{"compound": "adsorbate-free Ni(111)", "system": "surface Ni atom (bonded to H and 9 Ni; level with the adsorbate-free surface's top heavy atom; one of 2 alike) beside reacted EtSH (split into C2H5S (on Ni) and H (on Ni)), adsorbed at a surface density of 1.20 × 10¹⁴ per cm²", "method": "r2SCAN ΔSCF on r2SCAN+rVV10 geometries", "remark": "its lab check passed, but had no case like this; other products may be lower; about the mean of a spin-split line", "core-level Ni 2p3/2 binding-energy shift (relative to the substrate's own line) [eV]": -0.19, "initial-state part of the Ni 2p3/2 shift (relative to the substrate's own line) [eV]": -0.39, "final-state (screening) part of the Ni 2p3/2 shift (relative to the substrate's own line) [eV]": 0.20}
{"compound": "bare (010) surface of NiSi (space group Pnma, b < a and b < c)", "system": "surface Ni atom (bonded to 5 Si, and to Mg of the adsorbate; 0.1 Å below the adsorbate-free surface's top heavy atom) beside adsorbed MgCp2 (with a ligand detached from its metal), adsorbed at a surface density of 0.89 × 10¹⁴ per cm²", "method": "RPBE ΔSCF on r2SCAN+rVV10 geometries", "remark": "its lab check passed, but had no case like this; the thin slab distorts; the surface is metastable, as it has a lower form; partly dissociated, with a bond stretched by over 18%; at best metastable, as a reacted form is lower", "core-level Ni 2p3/2 binding-energy shift (relative to the substrate's own line) [eV]": -0.55}